We ran DFT-r2SCAN on Au₆Ba₁₂Sn (Im3̄, #204) and found that its net spin moment (with spin-orbit coupling) is 0.29 μB per formula unit. We ran DFT-r2SCAN on LaScSi₄ (Pbam, #55) and found that its colour CIELAB (L*) is 82, its colour CIELAB (a*) is 0.00, its colour CIELAB (b*) is 5 and its colour CIELAB (C*) is 5.